Calculated properties

Within RPBE//rev-vdW-DF2, CH₂CHC* dissociation to CH₂* + CHC* on Si-precovered CoSi(100) (Co/Si termination, 15.4 Si adatoms nm⁻²) (A = 1.17 nm²) (remark: not checked against measurements; the surface itself rearranges) is found to have a Δ_rE for separately adsorbed species of 0.04 eV.

F trapped at a vacancy of Al in AuAl2 [Fm-3m] (F next to 1 Al, including the vacancy's formation, F taken from HF with release of H2, removed Al referred to the pure element) was studied in r²SCAN (remark: not checked against measurements; it has a very soft mode at the vacancy, so its vibrations are rough), where its zero-point-corrected energy of solution ΔE_sol equals 1.87 eV.

A surface Ge atom (bonded to H and 3 Si; 1.6 Å below the surface's top heavy atom) of Si₀.₅Ge₀.₅(100) passivated with OH on the Si end and H on the Ge end of every dimer, switching sides from one dimer to the next in the row was studied in PBEsol ΔSCF on r2SCAN+rVV10 geometries (remark: one random arrangement of the alloy; a 3p hole stands in for the 3d one), where its Ge 3d5/2 core-electron binding energy (CEBE) relative to vacuum after calibration to a single measured line equals 33.55 eV and its ΔE_B(Ge 3d5/2) relative to the substrate line equals 0.18 eV.

an isolated neutral Ru–Ag atom pair (collision: head-on, energy: CM frame, electronic state: lowest found) was studied in scalar-relativistic r2SCAN (remark: not checked against measurements), where its classical turning point at 1 eV equals 1.998 Å, its classical turning point at 3 eV equals 1.885 Å, its classical turning point at 10 eV equals 1.682 Å, its classical turning point at 30 eV equals 1.439 Å, its classical turning point at 100 eV equals 1.163 Å and its classical turning point at 300 eV equals 0.924 Å.

Within DD-r2SCAN, a nearest-neighbor Ge_Si–Hᵢ pair in diamond cubic silicon (overall spin moment 1 μB when the defect charge is 0, 0 μB when it is -1, metastable arrangement when it is 0) (remark: one charge is never the lowest (negative U)) is found to have an acceptor ionization energy (0/-) of 0.44 eV and a (0/-) charge transition level below the CBM of 0.71 eV.

Within DD-PBE0 on HSE06 geometries, interstitial C next to interstitial O in 4H-SiC [P63mc] (4H polytype, charge -1, spin 1/2, about Cs symmetry, nucleus: C with 4 Si at 1.83 to 1.94 Å, 3.13 Å from the atom with the most spin, mean of 2 alike) is found to have an isotropic ¹³C hyperfine coupling constant of 24.6 MHz, a ¹³C anisotropic hyperfine parameter b (A∥ = a + 2b) of 2.44 MHz and a spin-up minus spin-down electron count in the atom's Voronoi cell of 0.023 electrons.

NH3 adsorbed on Co(0001) was studied in rev-vdW-DF2 (remark: this method missed its lab check on binding energies), where its harmonic free energy of adsorption at 10 Pa and 200 °C equals 0.23 eV, its harmonic free energy of adsorption at 10 Pa and 300 °C equals 0.45 eV and its harmonic free energy of adsorption at 10 Pa and 400 °C equals 0.67 eV.

Within r²SCAN, Ca2MgPt2 [Immm] (remark: not checked against measurements) is found to have an aa component of the squared intraband plasma frequency, (ħω_p,aa)² of 28.8 eV², a squared Drude plasma frequency (ħω_p)² along b of 30.1 eV² and a square of the intraband plasma energy along the c axis of 17.5 eV².

Within r2SCAN ΔSCF on r2SCAN+rVV10 geometries, a C atom (in CH3Zn; bonded to 3 H and Zn) of reacted ZnMe2 (split into CH3Zn (on O) and CH3 (on In)) on InGaZnO₄ (amorphous, bare surface) (at a coverage of 0.86/nm²) (remark: its lab check passed, but had no case like this; one small patch, and a learned potential made the glass; other products may be lower) is found to have a C 1s core-level binding energy (CLBE, from the surface's pre-adsorption vacuum level, aligned to one measured peak) of 288.81 eV.

Within r2SCAN+rVV10, a rutile-based superlattice of TiO₂ and ZrO₂ layered parallel to the (101) plane (unstressed stack of alternating 1- and 1-cation-plane slabs, Pc) (remark: not checked against measurements) is found to have an average bond length at the Ti sites of 1.948 Å, a minimum first-shell bond length R_min of Ti of 1.873 Å, an effective coordination number (ECN) of titanium of 5.5, a maximum Ti displacement from the ideal position of 0.15 Å, an average bond length at the Zr sites of 2.090 Å and a minimum first-shell bond length R_min of Zr of 2.075 Å.

Within r²SCAN, wurtzite AlN with Sc on 33.3% of the cation sites ((0001) film at -1% biaxial strain, one quasi-random Al32Sc16N48 cell) (remark: the same calculation in r2SCAN+rVV10 missed its lab check) is found to have a kt² of 14.1 %.

Intact adsorbed ZrCp(NMe2)3 on clean (0001) surface of ruthenium (at a coverage of 0.99/nm²) was studied in r2SCAN on r2SCAN+rVV10 geometries, where its WF after adsorption equals 3.11 eV.